With PBEsol, we obtain for ilmenite-type ZnGeO3 (R-3) a ΔH_f of -1.65 eV per atom. With HSE06, we obtain for ordered Hg0.5Mg0.5Se (P3m1, no. 156) a computed minimum direct band gap of 0.938 eV. With PET-OMAD-S (machine-learned potential), we obtain for Ir2CuPtAl4 intermetallic (C222, no. 21) a ΔH_f of -0.78 eV per atom. With PBEsol, we obtain for barium gold mercury arsenide (Ba3Au2Hg2As4) (P-3m1, no. 164) an elastic stiffness coefficient c44 of 12.74 GPa, a Hill-averaged Poisson ratio of 0.319, a v_L (polycrystal) of 3.179 km s⁻¹, a polycrystalline transverse sound velocity of 1.639 km s⁻¹ and a Debye temperature from elastic wave velocities of 182.9 K.